formula & symmetry & system & functional & remark & result \\
\hline
trigonal Mg3Y3Ir2Zn & P31m & neutral vacancy on the Y sublattice, pure-element reservoirs, 27-atom supercell & hybrid DFT (HSE06) & doubtful: it includes the strain energy of another functional's geometry & ΔEf 1.59 eV \\
Mn2GeSe4 & I-42m & (101) surface, 15.2 Å film & DFT-LDA & not the ground state; doubtful: it includes the strain energy of another functional's geometry & surface energy 0.46 J m-2 \\
hexagonal LaAu5 & P6/mmm & substitutional Ba on the La site, 1 of 6 replaced & DFT (PBEsol) & - & substitution energy 0.18 eV \\
rhombohedral Hf6O & R-3 & neutral vacancy on the O sublattice, 28 atoms/cell & DFT (r2SCAN) & - & avg. 1NN radial relaxation around the defect (+ outward, − inward) -0.004 Å; largest displacement magnitude among host-lattice atoms 0.017 Å \\
tetragonal Ta3Sn & P4/mmm & neutral vacancy on the Sn sublattice, 32-site supercell, μ_Ta at the Ta-rich limit & hybrid DFT (HSE06) & doubtful: it includes the strain energy of another functional's geometry & ΔEf 3.12 eV \\
chalcopyrite AgInS2 & - & substitutional vanadium on the Ag site, 1 of 8 replaced & DFT-LDA & doubtful: the moment doesn't fit the electron count, so bands are partly filled on this k-mesh & total spin moment ms of the cell 3.185 μB; maximum site-projected spin moment 2.994 μB \\
Y5PdIn4 & P4/mmm & (101) surface, 6.9 Å film & DFT (r2SCAN) & - & average nearest-neighbor distance ⟨dNN⟩ 3.062 Å; slab thickness d between the centres of the outermost atoms 6.157 Å; closest atom–atom distance 2.723 Å \\
tetragonal RhPt2 & I41/amd & (001) facet, film 17.4 angstroms in thickness & WC & doubtful: it includes the strain energy of another functional's geometry & surface energy 2.55 J m-2 \\